Computed values

Pd3InSnSe2 in R-3m, rhombohedral by SG4 -> density of states N(E) averaged over approximately E_F ± 0.2 eV 0.601 states/eV per atom
Mo3AlGa2Sb3 in Fmm2, orthorhombic, -0.8% isotropic strain within the (100) plane by r2SCAN+SOC -> density of states N(E) averaged over approximately E_F ± 0.2 eV 0.100 states/eV per atom, E_strain 2.618 meV/atom, average of the two in-plane principal stresses (tension taken as positive) -3.126 GPa
Pt3Al in Pm-3m, -2.25% uniaxial strain along [111], other dimensions held by HSE -> density of states N(E) averaged over approximately E_F ± 0.2 eV 0.525 states/eV per atom, mean carrier speed at the Fermi energy 4.679 10⁵ m/s, E_strain 9.539 meV/atom, uniaxial stress (tension positive) -9.921 GPa
VNbC2 in Pmm2, orthorhombic by r2SCAN+rVV10 -> density of states N(E) averaged over approximately E_F ± 0.2 eV 0.895 states/eV per atom, mean carrier speed at the Fermi energy 2.681 10⁵ m/s
Ta2V2WMn in P4mm by LDA (VWN) -> density of states N(E) averaged over approximately E_F ± 0.2 eV 0.788 states/eV per atom
Ti2CS in R3m, on the lattice of Hf2CS by OFR2 (remark: doubtful: the average over energy may be far from the value at the Fermi level itself, and can even change the other way) -> density of states N(E) averaged over approximately E_F ± 0.2 eV 0.264 states/eV per atom
NbRhNi in P63/mmc, hexagonal by GGA-PBEsol -> density of states N(E) averaged over approximately E_F ± 0.2 eV 0.568 states/eV per atom, isotropic shear modulus μ (Hill approximation) 81.55 GPa, VRH-averaged elastic modulus E 220.6 GPa, stiffness matrix element C11 386.8 GPa, stiffness matrix element C12 246.6 GPa, stiffness matrix element C13 127.0 GPa
HfNb in P21/m, monoclinic by LDA -> density of states N(E) averaged over approximately E_F ± 0.2 eV 1.386 states/eV per atom, mean carrier speed at the Fermi energy 2.855 10⁵ m/s
Zr2Ta2Au in I4/mmm, tetragonal by GGA-PBEsol -> density of states N(E) averaged over approximately E_F ± 0.2 eV 0.965 states/eV per atom, isotropic shear modulus μ (Hill approximation) 48.53 GPa, VRH-averaged elastic modulus E 131.8 GPa, stiffness matrix element C11 223.0 GPa, stiffness matrix element C12 120.9 GPa, stiffness matrix element C13 135.1 GPa
Ti3Ir2NiZn3 in P-62m, hexagonal by WC (remark: doubtful: the average over energy may be far from the value at the Fermi level itself, and can even change the other way) -> density of states N(E) averaged over approximately E_F ± 0.2 eV 0.764 states/eV per atom
VWCN in Amm2, orthorhombic by GGA-PBEsol -> density of states N(E) averaged over approximately E_F ± 0.2 eV 0.147 states/eV per atom, isotropic shear modulus μ (Hill approximation) 273.4 GPa, VRH-averaged elastic modulus E 659.2 GPa, Poisson's ratio ν_H in the Hill approximation 0.205, longitudinal sound speed in the polycrystalline material 8.009 km s⁻¹, v_t (polycrystal) 4.876 km s⁻¹
L12 ScRh3 by r²SCAN -> density of states N(E) averaged over approximately E_F ± 0.2 eV 0.850 states/eV per atom, mean carrier speed at the Fermi energy 4.257 10⁵ m/s, orientationally averaged unscreened plasma frequency 5.941 eV, orientation-averaged ρλ product 7.371 10⁻¹⁶ Ω m²
Cr3Si-type Nb3Os by GGA-PBEsol -> density of states N(E) averaged over approximately E_F ± 0.2 eV 0.659 states/eV per atom, isotropic shear modulus μ (Hill approximation) 96.51 GPa, VRH-averaged elastic modulus E 255.9 GPa, stiffness matrix element C11 448.2 GPa, stiffness matrix element C12 143.7 GPa, stiffness matrix element C44 70.52 GPa
MgTiAuZn in F-43m, cubic by PBEsol+SOC -> density of states N(E) averaged over approximately E_F ± 0.2 eV 0.521 states/eV per atom, mean carrier speed at the Fermi energy 3.868 10⁵ m/s, isotropic shear modulus μ (Hill approximation) 46.78 GPa, VRH-averaged elastic modulus E 123.5 GPa, stiffness matrix element C11 140.1 GPa, stiffness matrix element C12 101.0 GPa
Sc3Ag2Zn3 in P-62m, hexagonal by rev-vdW-DF2 -> density of states N(E) averaged over approximately E_F ± 0.2 eV 0.911 states/eV per atom
Zr2MoPd in P4/mmm by MS2 -> density of states N(E) averaged over approximately E_F ± 0.2 eV 0.645 states/eV per atom, mean carrier speed at the Fermi energy 3.770 10⁵ m/s
Sr2ZnSi3 in Cm, monoclinic by GGA-PBEsol -> density of states N(E) averaged over approximately E_F ± 0.2 eV 0.256 states/eV per atom, isotropic shear modulus μ (Hill approximation) 36.49 GPa, VRH-averaged elastic modulus E 88.68 GPa, orientationally averaged unscreened plasma frequency 2.428 eV, orientation-averaged ρλ product 40.64 10⁻¹⁶ Ω m², Poisson's ratio ν_H in the Hill approximation 0.215
VP4 in C2/c, monoclinic, -0.8% isotropic strain within the (100) plane by r²SCAN -> density of states N(E) averaged over approximately E_F ± 0.2 eV 0.441 states/eV per atom, E_strain 1.495 meV/atom, average of the two in-plane principal stresses (tension taken as positive) -1.987 GPa
V2Ru5Ir in Amm2 by optB86b-vdW -> density of states N(E) averaged over approximately E_F ± 0.2 eV 1.340 states/eV per atom
HfAlC2 in P4/mmm, tetragonal by GGA-PBEsol -> density of states N(E) averaged over approximately E_F ± 0.2 eV 0.591 states/eV per atom, mean carrier speed at the Fermi energy 4.445 10⁵ m/s, isotropic shear modulus μ (Hill approximation) 113.9 GPa, VRH-averaged elastic modulus E 289.0 GPa, stiffness matrix element C11 386.5 GPa, stiffness matrix element C12 145.4 GPa
InTe in Fm-3m, -3% uniaxial strain along [111] by N12 -> density of states N(E) averaged over approximately E_F ± 0.2 eV 0.481 states/eV per atom, mean carrier speed at the Fermi energy 9.548 10⁵ m/s, E_strain 3.268 meV/atom, uniaxial stress (tension positive) -1.062 GPa
ordered VW0.5Mo0.5Si2 in Pmm2, orthorhombic by LDA -> density of states N(E) averaged over approximately E_F ± 0.2 eV 0.666 states/eV per atom
HfMgAl2 in P4/mmm, tetragonal by revTPSS -> density of states N(E) averaged over approximately E_F ± 0.2 eV 0.302 states/eV per atom, mean carrier speed at the Fermi energy 7.165 10⁵ m/s
Zn3In2Te2 in R-3m by AM05 -> density of states N(E) averaged over approximately E_F ± 0.2 eV 0.492 states/eV per atom
CaYTiPt2 in I-4m2, tetragonal by HSE -> density of states N(E) averaged over approximately E_F ± 0.2 eV 0.688 states/eV per atom, isotropic shear modulus μ (Hill approximation) 23.39 GPa, VRH-averaged elastic modulus E 64.92 GPa, stiffness matrix element C11 118.7 GPa, stiffness matrix element C12 86.91 GPa, stiffness matrix element C13 82.03 GPa
Ti2PdAu in Fm-3m, cubic, using the Sc2PdAu cell parameters by HSE12s -> density of states N(E) averaged over approximately E_F ± 0.2 eV 0.437 states/eV per atom, spin polarisation in the vicinity of the Fermi level -19.06 %, highest spin moment of any atom 1.377 μ_B
1T-TiTe2, +1.5% uniaxial strain parallel to [1-100] by r²SCAN -> density of states N(E) averaged over approximately E_F ± 0.2 eV 0.426 states/eV per atom, mean carrier speed at the Fermi energy 3.896 10⁵ m/s
SrHfCoAs2 in I-4m2, tetragonal by vdW-DF2 -> density of states N(E) averaged over approximately E_F ± 0.2 eV 0.451 states/eV per atom, spin polarisation in the vicinity of the Fermi level -89.36 %, highest spin moment of any atom 1.174 μ_B
FrPtH2 in Cmcm, orthorhombic by HSE (remark: doubtful: the k-mesh, or the interpolation on it, may be too coarse) -> density of states N(E) averaged over approximately E_F ± 0.2 eV 0.154 states/eV per atom
Sn2GaO in R3m, rhombohedral by GGA-PBEsol -> density of states N(E) averaged over approximately E_F ± 0.2 eV 0.369 states/eV per atom, mean carrier speed at the Fermi energy 8.365 10⁵ m/s
CaAuSi3 in I4mm, tetragonal, using the CaCuSi3 cell parameters by N12 -> density of states N(E) averaged over approximately E_F ± 0.2 eV 0.241 states/eV per atom
Li2BaMg2Ga2 in R-3m, rhombohedral, using the Li2BaMg2Si2 cell parameters by r²SCAN -> density of states N(E) averaged over approximately E_F ± 0.2 eV 0.647 states/eV per atom